DFT results

## tetragonal BaMg3SiN4 (No. 88)
r²SCAN results
nearest neighbours (Si–N): 1.77 Å
nearest neighbours (Mg–N): 2.03 Å
nearest neighbours (Ba–N): 2.73 Å

## monoclinic TlTaOBr2Cl2 (No. 5)
r2SCAN+rVV10 results
nearest neighbours (Ta–O): 1.84 Å
nearest neighbours (Ta–Cl): 2.38 Å
nearest neighbours (Ta–Br): 2.55 Å
nearest neighbours (Tl–Cl): 3.26 Å

## thortveitite-type Sc2Ge2O7 (No. 12)
r²SCAN results
nearest neighbours (Ge–O): 1.72 Å
nearest neighbours (Sc–O): 2.07 Å

## trigonal BaCu2SiSe4 (No. 154)
r²SCAN results
nearest neighbours (Si–Se): 2.29 Å
nearest neighbours (Cu–Se): 2.44 Å
nearest neighbours (Ba–Se): 3.30 Å

## rhombohedral CaMn3Cl8 (No. 166)
r2SCAN+U+rVV10 results
nearest neighbours (Mn–Cl): 2.55 Å
nearest neighbours (Ca–Cl): 2.70 Å

## stibnite Sb2S3 (No. 62)
r2SCAN+rVV10 results
nearest neighbours (Sb–S): 2.47 Å

## scheelite-type ZrGeO4
r²SCAN results
nearest neighbours (Ge–O): 1.77 Å
nearest neighbours (Zr–O): 2.14 Å

## tetragonal Ca3ZnO4 (No. 123)
r²SCAN results
nearest neighbours (Zn–O): 2.15 Å
nearest neighbours (Ca–O): 2.19 Å

## orthorhombic Gd2CuO4 (No. 64)
r²SCAN results
nearest neighbours (Cu–O): 1.95 Å
nearest neighbours (Gd–O): 2.25 Å

## orthorhombic AsPO4 (No. 62)
r2SCAN+rVV10 results
nearest neighbours (P–O): 1.48 Å
nearest neighbours (As–O): 1.81 Å

## triclinic KGaGe2F8 (No. 2)
r2SCAN+rVV10 results
nearest neighbours (Ga–F): 1.81 Å
nearest neighbours (Ge–F): 1.82 Å
nearest neighbours (K–F): 2.58 Å

## triclinic BiZrO4 (No. 2)
r²SCAN results
nearest neighbours (Zr–O): 2.05 Å
nearest neighbours (Bi–O): 2.07 Å